Calculated properties

At the r2SCAN meta-GGA level, La2NiSn3 (space group Cm) shows an electron occupation of the 5d subshell per lanthanum atom of 2.3, a DOS-weighted average of E − EF over occupied La 5d states of -2.10 eV, an electron occupation of the 4f subshell per lanthanum atom of 0.2, a DOS-weighted average of E − EF over occupied La 4f states of -1.46 eV, an electron occupation of the 3d subshell per nickel atom of 8.9 and a DOS-weighted average of E − EF over occupied Ni 3d states of -1.76 eV.

According to r2SCAN meta-GGA, ordered ScTe0.2Se0.8 (space group Immm) has a principal EFG component Vzz at the Te site of -5.56 ×10²¹ V/m² and an EFG asymmetry parameter η at the Te site of 0.90.